Calculated properties

thermal ALD of Rh on Rh(100) from Rh(CH2CHCHCH2)Cp, then H2O, doses: 10 Pa for 2 s then 100 Pa for 10 s, with 5 s purges by a mean-field microkinetic model on rev-vdW-DF2 (worse than guessing on published processes) (remark: this model missed its lab check; the precursor already loosens a ligand as it lands; the model has no sink for the precursor's carbon, so any that stays limits growth; saturation is unsure, as dense layers rebuild the surface; no growth of Rh, with solid C favoured; that may be false, as this functional puts deposition too far uphill) → net Rh GPC at 100 °C 0.00 atoms/nm², net Rh GPC at 200 °C 0.038 atoms/nm²